Calculated properties

Task: estimate the PBEsol result for La₂CuAu₃Sn₄ in No. 115 (under biaxial strain of +0.8% in the (110) plane).
Answer: volume 23.4 Å³ per atom

Q: What does HLE17 give for C₁₀H₂₀MgO₁₂ in No. 2 (under 1 GPa pressure)?
A: The mean electron mass is 2.61 electron masses.

Task: estimate the r²SCAN+SOC result for Hf4Zr4Mo3WIr4 in P-43m (-1.5% biaxial strain in the (001) plane).
Answer: computed band gap 0.00 eV

Task: estimate the PBEsol result for Sr₂UCu₂S₅ in No. 12 (+4.5% shear deformation between [001] and [010]).
Answer: mean distance to the nearest neighbour 2.450 Å, shortest distance from Sr to its first shell of neighbours 2.899 Å and longest distance from Sr to its first shell of neighbours 3.622 Å